First-principles data

Ti2HgSn [Pmmm]
functional: GGA-PBE
DOS within ~0.2 eV of EF: 0.788 states/eV per atom
mean carrier speed at the Fermi energy: 2.897 10⁵ m/s

rhombohedral ferric fluoride, Li_i^×, biaxial ε∥ = +1.5% on (0001), 32 atoms/cell
functional: GGA-PBE
maximum atomic displacement in the host lattice: 0.340 Å

In4Se2TeS, sheet
functional: AM05
remark: doubtful
IP: 5.7 eV

Ta2AsP [Imm2]
functional: PET-OMat-S (machine-learned potential)
formation enthalpy: -0.7 eV atom⁻¹

α-quartz SiO2 [P3221], (0001) surface, 9.1 Å film
functional: HSE06@PBE
electron affinity (EA): 4.1 eV
expt.: SiO2 (amorphous): electron affinity 0.9 eV (300 K, approximate)

bismuth antimonide [P21/m]
functional: GGA-PBE
minimum atomic pair distance r_min: 2.961 Å

Ga3SeS2, sheet
functional: PBE+D3(BJ)
IP: 5.9 eV

W2Te3S, sheet
functional: GGA-PBEsol
remark: doubtful
electron affinity (EA): 3.4 eV